Simulation summary

LaVO3 (Pnma), bands: r2scan, kelvin: 600
functional: r2SCAN+DMFT on the frontier bands at 600 K, paramagnetic
screened local moment along a single axis in paramagnetic frontier-band DMFT: 2 Bohr magnetons

Ga$_2$Ni$_4$Ti$_3$ (11$\bar{2}$0) (P$\bar{3}$m1, trigonal)
functional: the study of adsorption in HSE06 (starting from r2SCAN's structures)
ΔE_O* (HSE06): -2.77 eV
ΔE_N* (HSE06): -2.31 eV
difference in adsorption energies (N minus O) at the HSE06 level: 0.456 eV